Simulation summary

At the HSE06 on r²SCAN geometries level, an In atom (with a share of the trapped electrons; neighbours O at 2.12, 2.20, 2.30 and 2.44 Å; nearest metal Zn at 2.60 Å; 1.69 Å from the defect) at an O vacancy (charge 0; the missing O was bonded to 1 In, 1 Ga and 1 Zn; nearest metals Zn at 1.7 Å, In at 1.7 Å, Ga at 2.8 Å, In at 3.1 Å and Ga at 3.3 Å) in InGaZnO₄ in a low-density amorphous state at 5.24 g/cm³ (remark: such values missed their lab check, which had only other elements; a learned potential made the glass; the sign means little, as η is near 1) shows a quadrupole coupling C_Q of ¹¹⁵In of 302 MHz and a field-gradient asymmetry η of 0.94.